First-principles data

inverse Heusler CoMn2Si; r²SCAN+rVV10; net magnetic moment μ: 0.75 μB per atom